Calculated properties

gas-phase ion-pair formation e⁻ + HiPr-fmd → CH3CHNCHNHCH(CH3)2⁺ + CH3⁻ + e⁻, parent molecule: N,N'-diisopropylformamidine; B2GP-PLYP-D3(BJ)//ωB97X-D3(BJ) (remark: not checked against measurements); thermochemical threshold Eth(0 K): 8.69 eV
O⁻ + ReCl2⁺ ion-pair channel of gas-phase ReOCl2 under electron impact; ωB97M-V//ωB97X-D3(BJ) (remark: not checked against measurements); thermochemical threshold Eth(0 K): 13.86 eV
gas-phase ion-pair production with cation rearrangement (e⁻ + MoH2Cl4 → MoHCl4⁺ + H⁻ + e⁻); PBE0-D3(BJ)//ωB97X-D3(BJ) (remark: not checked against measurements; the neutral has a lower form); thermochemical threshold Eth(0 K): 8.96 eV
GeOF + F⁺ + 2e⁻ channel in the electron ionization of gas-phase GeOF2; CCSD(T)//ωB97X-D3(BJ) (remark: not checked against measurements); thermochemical threshold Eth(0 K): 21.99 eV